Simulation summary

formula, space group, system, theory, remark, volume per atom [Å³ per atom]
TiAg3, P6_3/mmc, (0001) plane strained biaxially by +1%, PBEsol, -, 16.9
Ba2Au2Ag2Sn3Ge, C2, -, r²SCAN, -, 25.8
MgFePt2, P4/mmm, -, PBEsol, doubtful: it relaxed to a cell whose proportions differ from the given one's by over 8%, 14.4
Al4NP2As, R3m, -, PBEsol, -, 18.3
MgB2SiO6, R-3, -, optB86b-vdW, -, 8.3
MgZnSe2, R3m, -2.4% biaxial strain in the (0001) plane, SevenNet-l3i5 (machine-learned potential), -, 24.6
Sr4Mg2SbAs3, Cm, -, PET-OMat-S (machine-learned potential), -, 30.7
Cu2Ag2Al, I4/mmm, -, PBEsol, -, 14.1
CuZn3Te4, P-43m, -, MACE-MPA-0 (machine-learned potential), -, 29.3
ordered Fe5Si0.5Ge0.5, C2/m, -, r²SCAN, doubtful, 11.7
Al3As2Sb, Imm2, -, PBEsol, -, 24.9
GeSbTe3, R-3, -, rVV10, -, 33.7